DFT results

Compound, Space group, Case, Theory, Work function Φ [eV]
orthorhombic MgZn3O4, "Amm2, No. 38", "(010) surface, 4.0 Å film", DFT (PBE), 5.59
cubic LuReNiAl, "F-43m, No. 216", "(110) surface, 6.7 Å film", DFT (PBE), 3.82
Pd6Ge2Si, P-62m, "(10-10) surface, 11.6 Å film", DFT-LDA, 4.98
1T-titanium(IV) selenide, "P-3m1, No. 164", "sheet, 2 layers", optB88-vdW, 5.59